Calculated properties

zinc-blende CdTe, (1 1 0) surface, thickness t = 7.0 Å by PBE => electron affinity 3.8 eV; vs expt.: CdTe (zinc blende, F-43m): electron affinity = 4.28 eV (300 K)
tetragonal LaCuOS in P4/nmm, Cl replacing S, substituted fraction x = 1/8 by SevenNet-0 (machine-learned potential) => substitution energy -0.4 eV
PbCdTe2 in R3m by PET-OMat-S+D3(BJ) (machine-learned potential) => volume 38 Å³/atom
monoclinic Pb6S5Se in P2/m, (1 1 0) surface, thickness t = 11.1 Å by PBE => ionization energy 4.9 eV
trigonal MgCdSe2 in P3m1, (11-20) surface, thickness t = 4.3 Å by HSE06@PBE => ionization energy 6.8 eV
trigonal Zr10AlGaSn6 in P-31m by r2SCAN => density of states within about 0.4 eV of the Fermi level 0.571 states/eV per atom
monoclinic RuCoIrNiSi8 in P2/m by PET-OMat-S (machine-learned potential) => elastic Debye temperature 344.3 K
monoclinic WMoSi4 in C2/m, (1 0 0) surface, thickness t = 15.7 Å by PBE => work function 4.5 eV
wurtzite-derived Zn3MoN4 by r2SCAN (remark: doubtful) => mean electron effective mass 1.54 m_e
rhombohedral NaYF4 in R-3m, (11-20) surface, thickness t = 3.8 Å by LDA => ionization energy 8.3 eV
InGa2Al2N5 in R3m, O substituting for N (next to 3 Al and 1 Ga), 6.67% O by r2SCAN => computed widest gap near the Fermi level 0.812 eV, computed gap between filled and empty levels 0.000 eV
trigonal Si3C in P3m1, (11-20) surface, thickness t = 10.1 Å by r2SCAN => surface energy 0.6 J/m2